Compound; Space group; Case; Functional; Remark; Isotropic hyperfine coupling constant a_iso for ¹¹⁵In [MHz]; Axial hyperfine parameter b for indium-115 (with A∥ = a + 2b) [MHz]
bixbyite In2O3; Ia-3, cubic; (Zn_{In} + Hf_{In}) complex, charge +1, spin 1/2, on the In site with 6 O at a mean 2.19 Å and the In site with 6 O at a mean 2.19 Å, about C1 symmetry, nucleus: In with 6 O at 2.12 to 2.43 Å, 2.43 Å from the atom with the most spin; PBEsol on HSE06 geometries; "a lower, rearranged state exists; the isotropic part lacks core polarization"; -96.5; 1.48